DFT results

SevenNet-0 (machine-learned potential) predicts that half-Heusler VFeSb has a B0 of 120 GPa.
HSE06 hybrid DFT predicts that a monoclinic Sn2SiGe3(010) slab [Cm] (6.4 Å slab, dangling bonds saturated with H) has a calculated bandgap energy of 1.9 eV.